First-principles data

## β-Si3N4(0001):F,NH (6.0 and 6.0 nm⁻²), surface F atom (bonded to Hf of the adsorbate; accepting 2 H bonds from N; 0.7 Å above the adsorbate-free surface's top heavy atom) beside reacted HfCp2Me2 (split into C11H13FHf (with F from the slab, with no bond to the surface) and CH3 (on Si)), adsorbed at an areal density of 0.67/nm²
r²SCAN+rVV10 results
remark: other products may be lower
surface–adsorbate F–Hf bond length: 1.96 Å
closest H···acceptor contact distance in hydrogen bonds received from N–H groups: 2.06 Å

## fluorinated monoclinic HfO2(-111), with 18.3 F per nm², surface F atom (bonded to Hf, and to Zr of the adsorbate; level with the adsorbate-free surface's top heavy atom) beside intact adsorbed ZrCp(NMe2)3, coverage 0.76 per nm²
r²SCAN+rVV10 results
remark: the surface is metastable, as it has a lower form; partly dissociated, with a bond stretched by over 18%; a bond of the surface opens
F-Hf bond distance: 1.97 Å
surface–adsorbate F–Zr bond length: 2.63 Å